Simulation summary

Within r²SCAN ΔSCF on r²SCAN+rVV10 geometries, a surface Ti atom (bonded to 6 Si, and to O of the adsorbate; level with the adsorbate-free surface's top heavy atom) beside adsorbed atomic O on clean C54-TiSi2(001) slab (coverage 0.64 × 10¹⁴ cm⁻²) (remark: its lab check passed, but had no case like this; the thin slab distorts; the surface is metastable, as it has a lower form) is found to have a Ti 2p3/2 core-level shift with respect to the substrate line of 0.76 eV, an initial-state contribution to the substrate-referenced titanium 2p3/2 binding-energy shift of 0.96 eV and a Ti 2p3/2 core-level shift from the substrate line (final-state part only) of -0.20 eV.
an isolated neutral K–Bi atom pair (vs. E_cm, classical scattering on the repulsive part of V(r), lowest state found) was studied in scalar-relativistic Hartree-Fock (remark: not checked against measurements), where its momentum-transfer cross section at 100 eV equals 5.29 Å², its momentum-transfer cross section at 300 eV equals 3.13 Å², its momentum-transfer cross section at 1000 eV equals 1.63 Å² and its momentum-transfer cross section at 3000 eV equals 0.833 Å².
Within scalar-relativistic MP2, an isolated neutral Mg–In atom pair (vs. E_cm, classical scattering on the repulsive part of V(r), lowest state found) (remark: not checked against measurements) is found to have a momentum-transfer cross section at 100 eV of 3.70 Å², a momentum-transfer cross section at 300 eV of 2.25 Å², a momentum-transfer cross section at 1000 eV of 1.10 Å² and a momentum-transfer cross section at 3000 eV of 0.524 Å².
Within scalar-relativistic r²SCAN, an isolated pair of neutral Sr and Ta atoms (lowest electronic state found, the interaction energy over the bare nuclei's repulsion) (remark: not checked against measurements; lacks spin-orbit coupling, which matters here) is found to have an interatomic screening function at 1.8 Å separation of 0.000324, an interatomic screening function at 2 Å separation of 0.000131, an interatomic screening function at 2.2 Å separation of 3.38e-05, an interatomic screening function at 2.4 Å separation of -2e-05 and an interatomic screening function at 2.6 Å separation of -4.93e-05.
Within RPBE, tantalum solute on a cobalt site at an edge ⟨a⟩ dislocation on the basal plane of hexagonal cobalt (Co) (space group P63/mmc, no. 194) (Burgers vector b = 1/3⟨11-20⟩, dislocation line ∥ ⟨1-100⟩, glide plane (0001), defect spacing along the line 8.7 Å) is found to have a distance between Ta and its closest neighboring atom in the bulk of 2.58 Å, a Löwdin charge of Ta in the bulk of -0.17 e and a Hirshfeld moment on the Ta atom in the bulk crystal of 0.53 μ_B.
An O atom (of a hydroxyl; neighbours Zn at 1.94 Å (which has 4 O), In at 2.33 Å (4 O), In at 2.47 Å (7 O); H at 0.976 Å; 0.98 Å from the defect) at interstitial H (charge -1; as a hydroxyl; nearest metals Zn at 2.4 Å, Zn at 2.5 Å, In at 2.6 Å, In at 2.6 Å and In at 2.8 Å) in indium zinc oxide (amorphous, 1 In per 2 Zn) was studied in r²SCAN ΔSCF (remark: a learned potential made the glass; it may ionize in a larger cell; metals trap two of the electrons, and in HSE06 such forms are almost never as stable as charge +1; includes a lasting rearrangement of the glass; without the cell's charged background, about 0.2 eV higher per unit of positive charge), where its O 1s core-level shift (CLS) from the mean O binding energy in the pristine film equals 0.69 eV.
Within r²SCAN molecular dynamics, one impact of a neutral 25 eV H atom on pristine copper (111) surface (incident along the normal, on a line that passes 0.71 Å from Cu at the top and 1.90 Å from Cu at the top, slab at 0 K) (remark: the total energy wasn't well conserved; the error in the total energy is over a tenth of the energy lost; the slab is thin for this impact; one trajectory, not a mean; leaves out the loss to the electrons, which may be larger) is found to have a final E_k(remaining atoms) at t = 91 fs of 0.50 eV, a change in potential energy ΔU at the end of the trajectory, t = 91 fs of 0.45 eV and an energy dissipated by the damping representing the surrounding solid by the end of the 91 fs run of 0.69 eV.
Within r²SCAN+rVV10, the reaction N-H* + AlMe3 → N-AlMe2* + CH4 (first ligand exchange) on Si(100)-2×1 saturated with coadsorbed NH2 and H (one pair per dimer, all NH2 on one side of the row) (simulation cell of area 1.18 nm²) (remark: its k-points omit Γ, so the gap may be too wide) is found to have a vacuum-aligned lowest empty level of the slab after reaction and purge of any gaseous product of -2.76 eV.
Within ωB97M-V/SMD//B3LYP-D4 with no outer waters, aqueous [ReOF5(H2O)] (pentagonal bipyramidal, singlet) is found to have a Re charge in Knizia's intrinsic atomic orbital scheme of 2.53 e, an average IAO charge per F ligand of -0.49 e, a net charge on the oxo O atom from IAO population analysis of -0.35 e, an intrinsic atomic orbital (IAO) charge of the aqua ligand of 0.28 e and a q_IAO(most positive H) of 0.461 e.
Within DD-PBE0 on r²SCAN geometries, an additional K atom in BPSG containing three B and two P atoms for every 14 Si atoms (total charge +1, E_F halfway between the band edges, sample mean over cells with the metal at each cell's lowest-energy site) (remark: not checked against measurements; the glass is a bond-switching model) is found to have a formation energy with μ_K set to the energy of an isolated K atom of -4.06 eV.
Within B2GP-PLYP-D3(BJ)//ωB97X-D3(BJ), the gas-phase dissociative electron attachment e⁻ + Ru(EtCp)Me(CO) → Ru(EtCp)(CO)⁻ + CH3 (remark: not checked against measurements) is found to have a thermochemical reaction threshold ΔE(0 K) of 1.26 eV.
dissociative ionization of gaseous SnF4(AsH3) by electron impact to give SnF4 + AsH3⁺ + 2 e⁻ was studied in PBE0-D3(BJ)//ωB97X-D3(BJ) (remark: not checked against measurements), where its thermochemical reaction threshold ΔE(0 K) equals 10.17 eV.